{"formula": "HfZr3Nb2V2N8", "sg": "P1", "xc": "r2SCAN+rVV10", "remark": "doubtful: it includes the strain energy of another functional's geometry", "mixing energy relative to Hf2NbVN4 and Zr2NbVN4 in the Cm structure [meV atom⁻¹]": 0.770}